Calculated properties

## Mo2S3Te in P-6m2, -2% biaxial strain in the (0001) plane
PBE+D3(BJ) results
computed band gap: 0.00 eV